Simulation summary

PbAs2O6 [P-31m, trigonal] by HSE06+D3 -> total magnetic moment per atom 0.00 μB per atom
O1-CoO2 [P-3m1, trigonal] by r²SCAN (remark: the magnetic order is undecided) -> total magnetic moment per atom 0.00 μB per atom